Calculated properties

| Formula | Symmetry | Case | Method | Nuclear quadrupole coupling constant (NQCC) of gallium-69 [MHz] | net unpaired spin inside the atomic Voronoi polyhedron [electrons] |
|---|---|---|---|---|---|
| wurtzite GaN | P63mc | Al on Ga's site next to Li on Ga's site, charge -1, spin 1/2, about C1 symmetry, nucleus: Ga with 4 N at 1.93 to 1.96 Å, 1.94 Å from the atom with the most spin, the lower in isotropic coupling's size of 2 such | r²SCAN on HSE06 geometries | 14.6 | -0.007 |